DFT results

1. ZrO2(-111) (monoclinic, fluorinated surface, 18.0 F/nm²), reaction Zr* + 4 F* + SiH4(g) → Zr vacancy + ZrHF3(g) + SiH3F(g) at a top Zr atom (originally bonded to already come out onto the surface, 6.4 Å from its site, and has 6 F), for a reconstructed variant of the surface, lateral cell area 1.33 nm²: HSE06-D3(BJ)//r2SCAN+rVV10 (remark: r2SCAN+rVV10 missed its lab check on which materials etch; the surface has many rebuilt forms, and lower ones may exist; the surface is metastable, as it has a lower form) overall reaction energy per removed atom 3.52 eV
2. gas-phase reaction B(tBu)3 → B(tBu)2 + tBu: a collision-limit estimate on ωB97M(2)//PBE0-D3(BJ) (remark: not checked against measurements) log₁₀ of the upper-bound high-pressure-limit rate coefficient in s⁻¹ at 200 °C -13.0, log₁₀ of the upper-bound high-pressure-limit rate coefficient in s⁻¹ at 300 °C -6.9, log₁₀ of the upper-bound high-pressure-limit rate coefficient in s⁻¹ at 400 °C -2.6
3. BaRh2B2 (space group I4/mmm), at the r2SCAN equilibrium geometry: r2SCAN with spin–orbit coupling + Boltzmann transport with a constant mean free path (remark: the same calculation in r2SCAN missed its lab check; the mean Hall coefficient's sign depends on the scattering that is assumed) ordinary RH (B ∥ a, B → 0, 295 K) -6.23 ×10⁻¹⁰ m³/C, RH (ordinary, B → 0, B ∥ c, T = 295 K, negative if electron-like) 18.4 ×10⁻¹⁰ m³/C, 295 K ordinary Hall coeff. (low field, avg. over directions, − for electrons, + for holes) 1.98 ×10⁻¹⁰ m³/C
4. non-crystalline HfF4, reaction Hf* + 4 F* + 2 SiI4(g) → Hf vacancy + HfF2I2(g) + 2 SiFI3(g) at a top Hf atom (originally bonded to 6 F), 1.39 nm^2 surface supercell: ωB97M-V//r2SCAN+rVV10 (remark: r2SCAN+rVV10 missed its lab check on which materials etch; one site of one small amorphous model) overall reaction energy per removed atom 2.56 eV